First-principles data

An O vacancy holding one H (charge 0; as H on metal; the missing O was bonded to 1 In, 1 Ga and 1 Zn; nearest metals Zn at 1.4 Å, Ga at 2.0 Å, In at 3.0 Å, In at 3.2 Å and Ga at 3.3 Å) in a-InGaZnO₄ obtained at a quenching rate of 270 K ps⁻¹ was studied in LAK on r2SCAN geometries (remark: not checked against measurements; a learned potential made the glass; it may ionize in a larger cell; this form is never the stable one in HSE06), where its standard deviation of the full EPR spectrum due to In, Ga and H hyperfine splittings equals 353.7 mT, its standard deviation of the full EPR spectrum due to In, Ga and H hyperfine splittings excluding the largest-contributing nucleus equals 132.4 mT and its spin PR (fraction of the ~170-atom supercell) equals 0.049.